Calculated properties

With r2SCAN, we obtain for ordered ScHf0.25Zr0.75N2 (R-3m) a nearest neighbours (Hf–N) of 2.25 Å, a nearest neighbours (Sc–N) of 2.26 Å and a nearest neighbours (Zr–N) of 2.27 Å.

Calculations on Ca2PdP2 (C2/m) with HSE06 yield a computed band gap of 0.00 eV.

Calculations on K2Ca2NpO6 (C2/m) with r2SCAN yield a magnetic moment of 0.09 μB/atom.

With r2SCAN, we obtain for Hf2ZrNbN (P4/mmm) a unscreened plasma energy of free electrons of 4.62 eV, a least unscreened plasma energy over polarisations of 4.48 eV, a lowest plasmon of 18.68 eV, a plasmonic quality −ε1/ε2 at 633 nm of 0.12, a sunlight absorbed by an opaque piece of 42 % and a daylight through a 10 nm film of 25 %.

With r2SCAN, we obtain for KCoMoS3 (P21/m) a distance to the next valence band of its spin of 0.18 eV.

Calculations on CaLaCu2Si2 (P-3m1) with r2SCAN yield a volume of 20.7 Å³/atom.

Calculations on LiFeF6 (P42nm) with r2SCAN+U yield an other spins edge below the valence band top of 0.25 eV and an other spins edge above the conduction band bottom of 0.30 eV.

With r2SCAN+U, we obtain for MnCr2AsO8 (Cmmm) a site moments (Mn) of -2.44 μB and a site moments (Cr) of 2.10 μB.

With r2SCAN, we obtain for Ti2Au6Zn (C2/m) a states at Fermi level with spin-orbit coupling of 0.42 per eV per atom.

Calculations on Cs2US3 (C2/m) with r2SCAN+rVV10 yield an electron mass (along a) of 4.8 m_e.

Calculations on RbCoRhCl6 (C2) with r2SCAN+U+rVV10 yield an electrons per atom (filled shells, Rb 4p) of 6.0, a band centre from the valence band top (filled shells, Rb 4p) of -9.54 eV, an electrons per atom (filled shells, Co 3d) of 7.2, a band centre from the valence band top (filled shells, Co 3d) of -3.30 eV, an electrons per atom (filled shells, Rh 4d) of 7.6 and a band centre from the valence band top (filled shells, Rh 4d) of -2.02 eV.

Calculations on TbMn2Ge2 (I4/mmm) with r2SCAN yield a states at the Fermi level per eV per atom of its element (Tb 5d) of 0.65, a states at the Fermi level per eV per atom of its element (Mn 3d) of 0.58, a states at the Fermi level per eV per atom of its element (Ge 4s) of 0.029 and a states at the Fermi level per eV per atom of its element (Ge 4p) of 0.18.